Simulation summary

Nb3ReSe8, W substitutional on Nb (site 3 of 3) in a sheet, on 1 of 9 sublattice sites; HSEsol; net magnetic moment of the simulation cell (spin only) 1 μ_B; highest spin moment of any atom 0.391 μ_B
Zr4CoNi3 [Pmm2], Hf substitutional on Zr (next to 4 Co and 3 Ni), on 1 of 16 sublattice sites; r²SCAN; electronic DOS in a window of about ±0.4 eV centered on the Fermi energy 0.716 states/eV per atom
NiAl (nickel monoaluminide) [P3m1]; PBEsol; electronic DOS in a window of about ±0.4 eV centered on the Fermi energy 0.665 states/eV per atom
RuRh2Pd [P4/mmm]; LDA; calculated electronic band gap 0.00 eV
ZnIn2SiO6 [R-3]; DD-RSH-CAM; calculated maximum gap around the Fermi energy 4.490 eV; calculated energy of the lowest unoccupied state relative to the highest occupied state 4.490 eV
Mg2LaSnGe [I4mm]; OFR2; electronic DOS in a window of about ±0.2 eV centered on the Fermi energy 0.460 states/eV per atom
V3W3Mo2 [Immm], (010)-oriented surface, 6.5 Å thick; HSE06; electronic DOS in a window of about ±0.2 eV centered on the Fermi energy 0.805 states/eV per atom
Ag3Cd [Pm-3m]; MS2; electronic DOS in a window of about ±0.4 eV centered on the Fermi energy 0.264 states/eV per atom